- CuAg3O2 (C2/m): PET-OMat-S (machine-learned potential) highest Γ-point phonon frequency of the simulation cell 588.6 cm^-1
- gallium bismuth antimonide (Ga4BiSb3) (#215): optB88-vdW (remark: doubtful: the pseudopotential, basis or grid may have caused an error) highest Γ-point phonon frequency of the simulation cell 212.1 cm^-1
- Ga4NP2As (Pmm2): PET-OMAD-S (machine-learned potential) highest Γ-point phonon frequency of the simulation cell 534.8 cm^-1
- chalcopyrite AgInSe2 (I-42d): SevenNet-l3i5 (machine-learned potential) highest Γ-point phonon frequency of the simulation cell 192.5 cm^-1
- anatase-type SnO2: PBE0 highest Γ-point phonon frequency of the simulation cell 770.3 cm^-1
- Ba-Ni compound Ba2Ni (#166): SevenNet-0 (machine-learned potential) highest Γ-point phonon frequency of the simulation cell 94.55 cm^-1
- barium lead copper oxide (BaPbCu4O6) (#12): HSEsol highest Γ-point phonon frequency of the simulation cell 623.2 cm^-1
- MnCoNi3 (Cm): SevenNet-l3i5 (machine-learned potential) highest Γ-point phonon frequency of the simulation cell 346.3 cm^-1
- GdSiO (#12), -2% uniaxial deformation along [11-20]: DFT (r2SCAN) highest Γ-point phonon frequency of the simulation cell 505.9 cm^-1, largest on-site spin moment 6.901 μ_B, energy relative to the unstrained structure 3.853 meV atom⁻¹, uniaxial stress (+ tensile, − compressive) -3.474 GPa
- lutetium copper silver oxide (Lu3CuAg2O6) (#12): DFT (r2SCAN) highest Γ-point phonon frequency of the simulation cell 641.7 cm^-1, LuCuO2–LuAgO2 mixing energy (R-3m endmembers as reference) 14.99 meV atom⁻¹
- Ru2NiPdP2 (P-4m2): SevenNet-0 (machine-learned potential) highest Γ-point phonon frequency of the simulation cell 377.6 cm^-1, RuPdP–RuNiP mixing energy (F-43m endmembers as reference) 6.216 meV atom⁻¹
- Si5Ge3 (Cm): DFT (r2SCAN) highest Γ-point phonon frequency of the simulation cell 482.2 cm^-1, ΔH_mix from the P63/mmc end members Si and Ge 10.54 meV atom⁻¹